Computed values

Formula, Symmetry, System, Method, Remark, Result
GeNi2Si, P21/m, -, optB88-vdW, -, "near-Fermi-level density of states (DOS, window half-width ≈ 0.4 eV) 0.322 states/eV per atom"
Si2CGe, P3m1, "P substituting for Ge, 1 in 9", PBE+D3(BJ), -, "near-Fermi-level density of states (DOS, window half-width ≈ 0.4 eV) 0.242 states/eV per atom"
GeHfSiTi, Pmmm, -, PBE, -, "near-Fermi-level density of states (DOS, window half-width ≈ 0.4 eV) 0.570 states/eV per atom"
C3GeSi4, Pmm2, "neutral copper in an interstitial position, 32 atoms per supercell", PBEsol, -, "near-Fermi-level density of states (DOS, window half-width ≈ 0.4 eV) 0.102 states/eV per atom"
CaLi2, I41/amd, -, r2SCAN+D3(BJ), -, "near-Fermi-level density of states (DOS, window half-width ≈ 0.4 eV) 0.682 states/eV per atom"
Ta-W-Mo compound TaWMo, I4mm, "neutral tantalum vacancy, 27 atoms per supercell", r2SCAN, -, "near-Fermi-level density of states (DOS, window half-width ≈ 0.4 eV) 0.596 states/eV per atom"
ClGe2PZr2, P4mm, "arsenic substituting for germanium, 1 of 8 replaced", PBE, doubtful, "near-Fermi-level density of states (DOS, window half-width ≈ 0.4 eV) 0.270 states/eV per atom"
GdY, P-6m2, -, PBEsol, -, "near-Fermi-level density of states (DOS, window half-width ≈ 0.4 eV) 1.926 states/eV per atom; electron spin polarization in an energy window around E_F -20.76 %; maximum spin magnetic moment on a single atom 6.976 μ_B"